Calculated properties

* Nb11W in Immm, +0.75% uniaxial strain along [010]: r2SCAN longest W bond length in the first coordination shell 2.817 angstrom, average transverse strain -0.334 %
* orthorhombic WIrCo2 in Cmcm, -1.6% biaxial strain in the (010) plane: PBEsol longest W bond length in the first coordination shell 2.697 angstrom, perpendicular strain ε⊥ along the (010) normal 1.230 %
* monoclinic WPO4F in C2/c, -1% biaxial strain in the (001) plane: r2SCAN longest W bond length in the first coordination shell 2.005 angstrom, perpendicular strain ε⊥ along the (001) normal 0.601 %
* orthorhombic W3Mo4 in Fmm2, +1.6% uniaxial strain along [001]: r2SCAN longest W bond length in the first coordination shell 2.767 angstrom, average transverse strain -0.470 %
* monoclinic NbWCN in Pm, -1% biaxial strain in the (001) plane: r2SCAN longest W bond length in the first coordination shell 2.102 angstrom, perpendicular strain ε⊥ along the (001) normal 0.767 %
* monoclinic WMoP2Sb2 in Cm, -1.2% biaxial strain in the (001) plane: r2SCAN longest W bond length in the first coordination shell 2.781 angstrom, perpendicular strain ε⊥ along the (001) normal 0.915 %
* orthorhombic WPt2Co in Cmcm: PBEsol longest W bond length in the first coordination shell 2.805 angstrom
* orthorhombic W3MoS8 in Imm2, at 4 GPa: r²SCAN+D3(BJ) longest W bond length in the first coordination shell 2.393 angstrom, dilatation ΔV/V -6.063 %